{"compound": "amorphous InGaZnO4 (cooled at 3 K/ps)", "system": "O atom (bonded to 2 In, 1 Ga and 1 Zn; 2.87 Å from the defect) at interstitial H (charge +1; as a hydroxyl; nearest metals Ga at 2.5 Å, Ga at 2.5 Å, In at 2.7 Å, In at 2.7 Å and In at 3.0 Å)", "method": "LAK on r2SCAN geometries", "remark": "such values missed their lab check; a learned potential made the glass", "¹⁷O quadrupolar coupling constant C_Q [MHz]": 2.46}